DFT results

Within DFT-PBEsol, a Hg dopant on an Au site (Hg_Au) in CsCl-type cesium auride (site fraction 1/16) (remark: doubtful) is found to have an energy of substitution of 0.1 eV.
Within DFT-PBEsol, a Cu dopant on a Ga site (Cu_Ga) in L12 Fe₃Ga (site fraction 1/8) is found to have an energy of substitution of 1.2 eV.
S substituting for O (next to 1 Ga and 2 Ta) in GaTaO4 in Cmmm (1 in 16) was studied in DFT-HSE06, where its energy of substitution equals 4.1 eV.
Within WC, a Cu dopant on a Pd site (Cu_Pd) in cubic Pd₃In in Pm3̄m (site fraction 1/24) (remark: doubtful: it includes the strain energy of another functional's geometry) is found to have an energy of substitution of 0.1 eV.
Within DFT-r2SCAN, a Br dopant on a S site (Br_S) in rhombohedral Cu₃VS₃Se in R3m (site fraction 1/12) is found to have an energy of substitution of 0.9 eV.
A Bi dopant on a S site (Bi_S) in 2H-niobium disulfide (site fraction 1/16) was studied in r²SCAN+SOC (remark: doubtful: it includes the strain energy of another functional's geometry), where its energy of substitution equals 1.9 eV.
A Zn dopant on an Al site (Zn_Al) (next to 6 Al, 3 Ta and 3 Ti) in rhombohedral Ti₃Ta₂Al₂C₃ in R3m (site fraction 1/8) was studied in DFT-PBEsol, where its energy of substitution equals 0.6 eV.
An Y dopant on a Sc site (Y_Sc) in orthorhombic ScBiO₄ in Cmmm (site fraction 1/4) was studied in r²SCAN+rVV10, where its energy of substitution equals 0.1 eV.
Within DFT-r2SCAN, a Mg dopant on an In site (Mg_In) in Ti₂InN MAX phase (site fraction 1/8) is found to have an energy of substitution of 0.3 eV.
Within DFT-r2SCAN, a F dopant on an O site (F_O) (4-fold site) in ferroelectric orthorhombic hafnium oxide (site fraction 1/16) is found to have an energy of substitution of 2.4 eV.
Within DFT-HSE06, a Zr dopant on a Ca site (Zr_Ca) in cubic Sr₂Ca₆Ir in Fm3̄m (site fraction 1/24) is found to have an energy of substitution of 1.2 eV.
An As dopant on a Se site (As_Se) in orthorhombic Fr₂PdSe₂ in Immm (site fraction 1/14) was studied in DFT-PBEsol, where its energy of substitution equals 1.5 eV.
Zn substituting for Ga (site 1 of 5) in Ga5AlP3As3 in P3m1 (1 in 15) was studied in r²SCAN+rVV10+SOC, where its energy of substitution equals 0.8 eV.
Within DFT-HSE06, Au substituting for Ru (8-fold site) in NbRu2RhAl2 in P4mm (1 in 8) (remark: doubtful) is found to have an energy of substitution of 1.3 eV.
A Ge dopant on a C site (Ge_C) in rhombohedral silver fulminate (AgNCO) (site fraction 1/6) was studied in DFT-PBEsol, where its energy of substitution equals 0.5 eV.
Within DFT-HSE06, Ga substituting for Zn in La6Ru2Zn in C2/m (1 in 4) (remark: doubtful: it includes the strain energy of another functional's geometry) is found to have an energy of substitution of -0.6 eV.
A Cd dopant on a W site (Cd_W) in wolframite-type magnesium tungstate (site fraction 1/4) was studied in r²SCAN+rVV10, where its energy of substitution equals 12.3 eV.
Within r²SCAN+rVV10, a Hf dopant on a Ti site (Hf_Ti) in monoclinic Ti₂Mo₃Si₃ in C2/c (site fraction 1/8) (remark: doubtful: it includes the strain energy of another functional's geometry) is found to have an energy of substitution of 0.3 eV.
Within BLYP, a Cd dopant on a Sb site (Cd_Sb) in cubic Cu₄InSb in F4̄3m (site fraction 1/4) (remark: doubtful: it includes the strain energy of another functional's geometry) is found to have an energy of substitution of -0.9 eV.
A Fe dopant on a Ru site (Fe_Ru) in skutterudite BaRu₄Sb₁₂ (site fraction 1/8) was studied in DFT-r2SCAN (remark: doubtful), where its energy of substitution equals 0.7 eV.
A Zn dopant on a Fe site (Zn_Fe) in tetragonal MnFeSi₂ in P4/mmm (site fraction 1/8) was studied in r²SCAN+rVV10, where its energy of substitution equals 1.8 eV.
Within DFT (LDA), Cl substituting for O in K2Pb2O3 in I213 (1 in 12) (remark: doubtful: it includes the strain energy of another functional's geometry) is found to have an energy of substitution of 1.5 eV.
Within BEEF-vdW, a Si dopant on a Ni site (Si_Ni) (site 2 of 2) in rhombohedral CaNi₄O₈ in R3̄m (site fraction 1/8) is found to have an energy of substitution of -5.5 eV.
Within PET-MAD-S 1.6 (machine-learned potential), an Al dopant on a Sn site (Al_Sn) in hexagonal Zr₅Sn₃ in P6₃/mcm (site fraction 1/12) is found to have an energy of substitution of 0.6 eV.